Q: What does PBEsol on rescaled r2SCAN geometries give for a pair of substitutional Si and F atoms on the Cu sublattice of Cu in Fm-3m (separated by 1.80 Å, their lattice sites by 2.53 Å, 4 host atoms adjacent to both, 108-site supercell) (remark: the same calculation in r2SCAN missed its lab check on indium's pairs in Cu and Ag)?
A: The binding energy (positive for attraction) is -0.037 eV.

Task: estimate the rev-vdW-DF2 result for the surface reaction Al(N(CH3)2)3(ads) + Ti(CH3)Cl3(ads) → Al(N(CH3)2)3Cl(ads) + Ti(CH3)Cl2(ads) on Al-terminated γ-TiAl(110) (remark: this method missed its lab check).
Answer: activation energy relative to the separately adsorbed reactants 1.17 eV